Computed values

Compound; Symmetry; System; Functional; Result
Ba2NiGe; R3m; neutral Ni vacancy (V_Ni), 28-atom simulation cell; PBEsol; density of states within about 0.4 eV of the Fermi level 0.860 states/eV per atom
Zr3Fe; P4/mmm; Zn substituting for Fe, 1 in 8; PBEsol; "density of states within about 0.4 eV of the Fermi level 1.064 states/eV per atom; spin polarisation near the Fermi level -1.19 %; largest spin moment on one atom 0.865 μB"
Ge4Si11C; Cm; neutral Ge vacancy (site 2 of 4), 32-atom cell; HSE06; density of states within about 0.4 eV of the Fermi level 0.119 states/eV per atom
ZrTiIr2Co2Zn2; P-4m2; Ta substituting for Zr, 1 in 4; r2SCAN+SOC; density of states within about 0.4 eV of the Fermi level 0.452 states/eV per atom
Ir8Mg5CdSi2; Amm2; -; PBEsol; "density of states within about 0.4 eV of the Fermi level 0.409 states/eV per atom; energy of mixing from Ir4Cd3Si and Ir4Mg3Si in the I4/mmm structure -11.73 meV/atom"
BaLaSb; I4/mmm; -; r2SCAN+SOC; density of states within about 0.4 eV of the Fermi level 1.056 states/eV per atom
Ti4C2SSe; P-6m2; substitutional As impurity at the S site (As_S), 1 out of 4; optB86b-vdW; density of states within about 0.4 eV of the Fermi level 0.324 states/eV per atom
BaMg6Al2; P4/mmm; substitutional Au impurity at the Mg site (Au_Mg) (14-fold site), doped with 2.08% gold; r²SCAN; density of states within about 0.4 eV of the Fermi level 0.409 states/eV per atom